Calculated properties

Compound  Space group  System  Method  Result
B2 AlIr  Pm-3m  at 4 GPa  vdW-DF-C09  mean atomic volume 13 Å^3/atom
cadmium dibromide  -  2D sheet  HSE06  computed band-gap energy 4.2 eV